Calculated properties

According to DD-PBE0 on HSE06 geometries, Al on B's site next to Be on B's site in h-BN (P63/mmc) (at the measured lattice, charge +1, spin 1, about C1 symmetry, nucleus: Be with 3 N at 1.55 to 1.58 Å, part of the defect, 1.58 Å from the atom with the most spin) has a ⁹Be isotropic hyperfine interaction constant a of 4.60 MHz, a ⁹Be dipolar HFC constant A_dip (A∥ = A_iso + 2A_dip) of -0.78 MHz, a ⁹Be nuclear quadrupolar coupling constant CQ of 2.20 MHz and a spin density integrated over the atom's Voronoi cell of 0.001 electrons.